First-principles data

When aqueous [Ga(H2PO4)(OH)(H2O)4]⁺ (octahedral, singlet, ligand bound by 1 phosphoryl O, protonated at phosphoryl O ×2; ligand, in any protonation state: phosphate) is calculated with ωB97M-V/SMD//B3LYP-D4 with no outer waters, the HOMO energy is -10.955 eV, the ε_LUMO (orbital may be diffuse) is 0.322 eV, the continuum-model energy of solvation is -414.0 kJ/mol and the μ (center-of-mass origin) is 16.19 D.